TASK gives a near-interface O vacancy with added NH, for a-Al$_2$O$_3$ on a-InGaZnO$_4$ (0.2 Å into the amorphous InGaZnO4 from interface 1) (remark: one site in one model; the glass itself may hold the carrier; the passivant doesn't stay bonded at the defect; includes a wider rearrangement of the stack; an unsure charge correction; the same calculation in HSE06 missed its lab check) a (+3/0) charge transition level above the a-InGaZnO$_4$ VBM of 0.63 eV.